Calculated properties

| Compound | Space group | Theory | Remark | Result |
|---|---|---|---|---|
| Sr6Ge | C2/m | DFT (r2SCAN) | the magnetic order is undecided | largest local moment 0.06 μB; saturation magnetic polarisation J$_{s}$ 0.01 T; modulus of the electron spin polarization P(E$_{F}$) 10 % |
| Sr4S3 | R-3m | DFT (r2SCAN) | - | net spin moment 0.01 μB/atom |
| SbBSeS$_{3}$ | P2$_{1}$/c, no. 14 | DFT (r2SCAN) | - | volumetric mass density 3.33 g/cm3; energy above the lowest-energy combination of other phases 33 meV/atom; cohesion energy 3.67 eV atom⁻¹ |
| SnYSrSb$_{3}$ | Cmcm, no. 63 | DFT (r2SCAN) | - | volumetric mass density 5.52 g/cm3; energy above the lowest-energy combination of other phases 112 meV/atom; cohesion energy 3.57 eV atom⁻¹; electronic density of states at the Fermi level N(E$_{F}$) 0.11 per eV per atom |